Calculated properties

According to ωB97X-D3(BJ), the reactant complex of the gas-phase ligand exchange SiH2(CH2CH3)(N(CH3)2) + Zn(C2H5)2 → SiH(CH2CH3)2(N(CH3)2) + ZnH(C2H5) (singlet state) has a silicon–hydrogen distance for the bond that the reaction cleaves of 1.49 Å, a Mayer bond order of the Si–H bond broken in the reaction of 0.96, a zinc–carbon distance for the bond that the reaction cleaves of 1.99 Å, a Mayer bond order of the Zn–C bond broken in the reaction of 0.96, a separation of the silicon and carbon atoms between which the reaction forms a bond of 3.48 Å and a Mayer bond index of the Si-C bond that the reaction creates of 0.03.

At the HSE06 level, the Hf–Mg complex (HfAl–MgAl) in theta-aluminum(III) oxide (global-minimum configuration found for each charge state) (remark: not checked against measurements) shows a trap level Et − Ev (+1/0) of 0.16 eV, a pressure derivative of the (+1/0) level position above the valence-band maximum of -8 meV/GPa and a pressure coefficient of EC − ε(+1/0) of 53 meV/GPa.

According to RPBE//rev-vdW-DF2, the reaction Si2H6* → 2 SiH3* on Ni/Si-terminated NiSi(111) precovered with 1.9 (Cp) per nm² (1.54 nm² of surface per periodic cell) (remark: not checked against measurements) has a surface reaction energy ΔE, each adsorbate in its own cell of -1.46 eV.

According to r2SCAN, interstitial O near the interface of monoclinic HfO2(001) on amorphous SiO2 (5.1 Å into the monoclinic HfO2 from interface 2, bonded to 3 Hf + 1 O at charge +2, bonded to 3 Hf at charge -2) (remark: one site in one model; a metastable level in HSE06; the defect moves or rebonds away from this site; the same calculation in HSE06 missed its lab check) has a thermodynamic transition level ε(+1/0) referenced to the valence band maximum of monoclinic HfO2 of 0.19 eV, a thermodynamic transition level ε(0/-1) referenced to the valence band maximum of monoclinic HfO2 of 1.13 eV and a thermodynamic transition level ε(-1/-2) referenced to the valence band maximum of monoclinic HfO2 of 0.91 eV.

At the LAK on r2SCAN geometries level, an O atom (bonded to 2 In and 1 Ga at 1.84 to 2.13 Å) in amorphous In-Ga-Zn oxide (In:Ga:Zn = 3:2:1) (defect-free, quenched sample 3) (remark: such values missed their lab check; a learned potential made the glass) shows a ¹⁷O C_Q of 4.84 MHz.

According to optB88-vdW//rev-vdW-DF2, MeCp-precovered Rh(111) (2.5 ligands/nm²) with adsorbed H2 (1.57 nm² of surface per periodic cell) (remark: the same calculation in rev-vdW-DF2 missed its lab check on clean surfaces; an adsorbed state may be short-lived; only a state on top of the layer, and a chemisorbed one may have been missed; it may split as it lands) has a chemisorption or physisorption energy (negative if bound) of -0.09 eV.

According to r2SCAN+rVV10//rev-vdW-DF2, CH3CH2OH(ads) → CH2CH2OH(ads) + H(ads) on Mo(110) at a PhEt precoverage of 1.7 nm⁻² (1.75 nm² cell, PhEt: ethylbenzene) (remark: the same calculation in rev-vdW-DF2 missed its lab check on clean surfaces' barriers; the search may have missed a lower arrangement of the layer; the clean surface's cell may differ in width) has a ΔEa,app (covered − clean), with gas-phase reference states of 0.32 eV.

According to DD-RSH-CAM, the Co interstitial (Co_i) in cubic dysprosium sesquioxide (Dy2O3) (Ia-3) (remark: a lower state may be missing; less sure for a partly filled d or f shell; an unsure finite-size correction; the carriers may be the host's own; a charge may not be stable; the host's gap may be too wide; this method missed its lab check) has a trap level Et − Ev (+5/+3) of 0.82 eV and a trap depth Ec − Et (+5/+3) of 5.90 eV.